With DFT (PBEsol), we obtain for Hf₃Zn₃N (hafnium zinc nitride) (space group Fd3̄m, #227) a magnetic moment per atom of 0.00 μB per atom.